Calculated properties

With LDA, we obtain for Zn2SeO3 (space group Pn-3m) a cell volume per atom of 12.1 Å3/atom.

With vdW-DF2, we obtain for V2SeS3H2 (space group Pm) a cell volume per atom of 15.3 Å3/atom.

With PBEsol, we obtain for Hf5ZrSi3 (space group Amm2, orthorhombic) a cell volume per atom of 18.6 Å3/atom.

Calculations on Ca2Fe2Ge2N (space group C2/m, monoclinic) with r2SCAN yield a cell volume per atom of 16.3 Å3/atom.

With MACE-MPA-0 (machine-learned potential), we obtain for TlInCdGeSe4 (space group I222, orthorhombic) a cell volume per atom of 28.5 Å3/atom.

With PBEsol, we obtain for MoMnAs (space group F-43m, cubic) a cell volume per atom of 14.5 Å3/atom.

With r2SCAN, we obtain for Cu3Ag2Cd (space group Cmmm) a cell volume per atom of 14.9 Å3/atom.

Calculations on ordered Ta0.25Nb0.75O2 (space group Immm, orthorhombic) with MACE-MPA-0 (machine-learned potential) yield a cell volume per atom of 12.2 Å3/atom.